When γ-magnesium dihydride [Pbcn] (under uniaxial strain of -1.6% in the [010] direction) is calculated with TM, the directional harmonic mean hole mass ⟨1/m$_{h}$*⟩⁻¹ is 1.129 m_0, the elastic strain energy is 0.675 meV per atom and the tension-positive uniaxial stress is -1.393 GPa.
When C$_{2}$H$_{4}$N$_{2}$S$_{2}$ [P2$_{1}$/c] (1 GPa) is calculated with r²SCAN+D3(BJ) (remark: doubtful), the directional harmonic mean hole mass ⟨1/m$_{h}$*⟩⁻¹ is 2.531 m_0.
When C4H8N3O4P [P1] (at 4.5 GPa) is calculated with LMBJ, the directional harmonic mean hole mass ⟨1/m$_{h}$*⟩⁻¹ is 4.088 m_0.
When double perovskite Ba$_{2}$YSbO$_{6}$ is calculated with DFT-LDA (remark: doubtful), the directional harmonic mean hole mass ⟨1/m$_{h}$*⟩⁻¹ is 1.293 m_0.
When Al$_{2}$TeO$_{6}$ [P$\bar{3}$1m] (under biaxial strain of -1.5% in the (11$\bar{2}$0) plane) is calculated with DFT-LDA, the directional harmonic mean hole mass ⟨1/m$_{h}$*⟩⁻¹ is 0.941 m_0.
When Pb$_{3}$BeS$_{4}$ [P4/mmm] is calculated with MS-B86bl, the directional harmonic mean hole mass ⟨1/m$_{h}$*⟩⁻¹ is 0.266 m_0.
When PbZn$_{3}$Se$_{2}$Te$_{2}$ [Pmm2] is calculated with TASK (remark: doubtful), the directional harmonic mean hole mass ⟨1/m$_{h}$*⟩⁻¹ is 0.406 m_0.
When InNbF8 [Amm2] is calculated with r²SCAN+D3(BJ) (remark: doubtful), the directional harmonic mean hole mass ⟨1/m$_{h}$*⟩⁻¹ is 2.776 m_0.
We ran DFT (r2SCAN) on Ba$_{2}$Au$_{2}$STeF$_{2}$ [P4mm] and found that its directional harmonic mean hole mass ⟨1/m$_{h}$*⟩⁻¹ is 0.587 m_0.
When BaSrRhH$_{5}$ [Imm2] (under uniaxial strain of -2.4% in the [100] direction) is calculated with DFT (r2SCAN) (remark: doubtful), the directional harmonic mean hole mass ⟨1/m$_{h}$*⟩⁻¹ is 1.909 m_0.
When Ba$_{4}$Zr$_{3}$O$_{10}$ [I4/mmm] is calculated with SCAN (remark: doubtful), the directional harmonic mean hole mass ⟨1/m$_{h}$*⟩⁻¹ is 1.488 m_0.
When Sr$_{2}$LaTaO$_{6}$ [C2/m] is calculated with DFT (PBEsol), the directional harmonic mean hole mass ⟨1/m$_{h}$*⟩⁻¹ is 3.316 m_0.